F2 N2 Si1 Zr1 (space group Fdd2, no. 43) / PBEsol / cell volume per atom: 11.9 A^3/atom
Ni1 Si2 Ti1 (space group Pmn2_1, no. 31) / PBE / cell volume per atom: 13.1 A^3/atom
Se2 Zr1 (space group P6_3/mmc, no. 194) / PBE+D3(BJ) / cell volume per atom: 24.4 A^3/atom
O4 Ti1 Zr1 (space group I4_1/a, no. 88) / SevenNet-l3i5 (machine-learned potential) / cell volume per atom: 11.1 A^3/atom